Calculated properties

orthorhombic perovskite CoYO<sub>3</sub> by r2SCAN+U → net magnetic moment 0.00 μB/atom
ZnMgCa<sub>2</sub> [Cmcm, No. 63] by r²SCAN → net magnetic moment 0.00 μB/atom
TaCoSr<sub>4</sub>O<sub>8</sub> [Cmmm, No. 65] by r2SCAN+U → net magnetic moment 0.00 μB/atom
FeTaSi<sub>2</sub> [Immm, No. 71] by r²SCAN → net magnetic moment 0.00 μB/atom
MgMo2O4 [Fd-3m] by r2SCANh → net magnetic moment 0.00 μB/atom
Nb2Te [C2/m] by r²SCAN → net magnetic moment 0.00 μB/atom
SnGaNi [I4/mmm, No. 139] by r²SCAN → net magnetic moment 0.00 μB/atom
orthorhombic Cr<sub>3</sub>C<sub>2</sub> by r²SCAN → net magnetic moment 0.00 μB/atom
La<sub>2</sub>C<sub>2</sub>Se [C2/c, No. 15] by GGA-PBEsol → net magnetic moment 0.00 μB/atom
CaFe2O4-type In<sub>2</sub>SrO<sub>4</sub> by r²SCAN → net magnetic moment 0.00 μB/atom
Ba16HfZr12Ti3O48 [I4mm] by r2SCANh → net magnetic moment 0.00 μB/atom
Cu<sub>3</sub>BaSe<sub>3</sub> [Pm-3n, No. 223] by r2SCAN+rVV10 → net magnetic moment 0.00 μB/atom
GaInZnO<sub>4</sub> [R3m, No. 160] by HSE06+D3 → net magnetic moment 0.00 μB/atom
RuHfB<sub>2</sub> [Pnma, No. 62] by r²SCAN → net magnetic moment 0.00 μB/atom
Cs2Li2P2Se6 [P21/c] by r²SCAN → net magnetic moment 0.00 μB/atom
CaBeO2 [I-42d] by HSE → net magnetic moment 0.00 μB/atom
Bi<sub>2</sub>Ba [P2<sub>1</sub>/m, No. 11] by r2SCAN+rVV10 → net magnetic moment 0.00 μB/atom
Sb2Te2S [R-3m] by r2SCAN+rVV10 → net magnetic moment 0.00 μB/atom
Mo<sub>2</sub>LaSbO<sub>9</sub> [C2/c, No. 15] by r²SCAN → net magnetic moment 0.00 μB/atom
GaSr<sub>3</sub>Ge<sub>3</sub> [Imm2, No. 44] by r²SCAN → net magnetic moment 0.00 μB/atom
Y5Cu2Bi [I4/mcm] by r²SCAN → net magnetic moment 0.00 μB/atom
Th₂ReAl₃ [P6₃/mmc, no. 194] by r2SCAN+rVV10 → net magnetic moment 0.00 μB/atom
chalcopyrite LiGaTe2 [I-42d] by r²SCAN → net magnetic moment 0.00 μB/atom
AlCoV [Cmcm, No. 63] by r²SCAN → net magnetic moment 0.00 μB/atom
Tl<sub>3</sub>CO<sub>3</sub>F [P6<sub>3</sub>/m, No. 176] by r2SCAN+rVV10 → net magnetic moment 0.00 μB/atom
Al<sub>4</sub>FeSc<sub>2</sub>Si<sub>2</sub> [I4/mmm, No. 139] by r²SCAN → net magnetic moment 0.00 μB/atom
T′-La2PdO4 [I4/mmm] by r²SCAN → net magnetic moment 0.00 μB/atom
Mg4Ni5Sb4 [R3m] by r2SCAN+rVV10 → net magnetic moment 0.00 μB/atom
RuSr<sub>23</sub>Ba<sub>8</sub>O<sub>32</sub> [Pmmm, No. 47] by r²SCAN → net magnetic moment 0.00 μB/atom
Ru<sub>4</sub>TaHf<sub>3</sub> [P4/mmm, No. 123] by r²SCAN → net magnetic moment 0.00 μB/atom
alpha-GaLiO<sub>2</sub> [R-3m, No. 166] by HSE06+D3 → net magnetic moment 0.00 μB/atom
Y₅Al₂Bi [I4/mcm, no. 140] by r2SCAN+rVV10 → net magnetic moment 0.00 μB/atom